We ran M06-SX on Mg2PbSnSe4 (space group P2/m) and found that its theoretical band gap is 1.12 eV.
We ran HSE06 hybrid DFT on Au3NbTe4 (space group P-43m) and found that its theoretical band gap is 1.62 eV.
When NaInSnTe4 (space group I-4) is calculated with evGW0@r2SCAN, the theoretical band gap is 2.47 eV.
When antiperovskite Lu3AlC is calculated with DFT-LDA, the theoretical band gap is 0.00 eV.
We ran MS0 on V4WRu (space group P4/mmm) and found that its theoretical band gap is 0.00 eV.
When In3Al2As2Sb3 (space group Cm) (+2% (001) biaxial strain, out-of-plane dimension fixed) is calculated with r2SCAN meta-GGA, the theoretical band gap is 0.33 eV.
When TiV3Si2C6 (space group P3m1) is calculated with DFT (PBEsol), the theoretical band gap is 0.00 eV.
When Ge2SnSe2Te2 (space group C2/m) (cell parameters taken from Ge2PtSe2Te2) is calculated with HSE12s, the theoretical band gap is 0.00 eV.
When Ta2V4FeIr (space group Pm) (uniaxially strained by +1% along [010], zero transverse strain) is calculated with DFT (PBEsol), the theoretical band gap is 0.00 eV.
We ran mTASK on CFN (space group Imm2) (at 2 GPa) and found that its theoretical band gap is 8.38 eV.
When C3H9ClSi (space group P21/m) (at a pressure of 2 GPa) is calculated with DD-r2SCANH, the theoretical band gap is 9.71 eV.
We ran HSE06+D3(BJ) on Sc6S2Se2Te5 (space group C2/m) and found that its theoretical band gap is 1.16 eV.
We ran HSE06 hybrid DFT on Hf4TiTa (space group Amm2) and found that its theoretical band gap is 0.00 eV.
When AlB4As5 (space group Imm2) is calculated with SCAN, the theoretical band gap is 0.79 eV.
We ran B1WC on Ca2NbN3 (space group C2/c) ((010) biaxial strain, ε = -1%) and found that its theoretical band gap is 3.35 eV.
When ZnCu4In (space group F-43m) (cell parameters taken from MgCu4In) is calculated with r2SCAN-L, the theoretical band gap is 0.00 eV.